First-principles data

wurtzite gallium nitride, Ca substituting for Ga next to F substituting for N, charge -1, atom: N with 3 Ga at 1.87 to 1.90 Å and 1 Ca at 2.26 Å, 2.3 Å from the defect by PBEsol ΔSCF on r²SCAN geometries (remark: such values missed their lab check) -> change in nitrogen 1s binding energy from its perfect-crystal value -1.26 eV